DFT results

| Formula | Space group | System | Method | Median free path ℓ of the phonons that carry heat [nm] | v_median of heat-carrying phonons [km s⁻¹] | Thermal-conductivity-weighted median phonon lifetime [ps] |
|---|---|---|---|---|---|---|
| TiFeIrAl | F-43m | absolute temperature 600 K | r²SCAN | 36 | 3.2 | 9.1 |
| BaMn2(PO4)2 | R-3 | absolute temperature 600 K | r²SCAN+U | 3.4 | 2.5 | 1.5 |
| nickel selenate (NiSeO4) | Cmcm | absolute temperature 600 K | r²SCAN+U | 17 | 3.0 | 4.9 |
| In2AlSb3 | I-4m2 | absolute temperature 600 K | r²SCAN+rVV10 | 100 | 1.9 | 47 |
| Mn2TiO6 | P-31m | at 300 K | r²SCAN+U | 35 | 4.5 | 7.1 |
| ordered Mg0.2Cd0.8O | I-4 | absolute temperature 300 K | r²SCAN | 79 | 2.6 | 32 |
| 2H-AgFeO2 | P63/mmc | at 300 K | r²SCAN+U | 56 | 3.6 | 14 |
| CuInSeS | I212121 | absolute temperature 300 K | r²SCAN | 190 | 2.3 | 77 |